lone Zn ad-atom on Mo(211) / transition-state theory on PBEsol with r2SCAN+rVV10's prefactor (remark: the same calculation in r2SCAN+rVV10 missed its lab check on barriers; the prefactor is assumed, and may be tenfold off) / atomic exchange rate per path, adatom with surface atom, at 25 °C 1.6e-15 s⁻¹ / atomic exchange rate per path, adatom with surface atom, at 100 °C 4.7e-10 s⁻¹ / atomic exchange rate per path, adatom with surface atom, at 250 °C 0.00079 s⁻¹ / atomic exchange rate per path, adatom with surface atom, at 400 °C 2.2 s⁻¹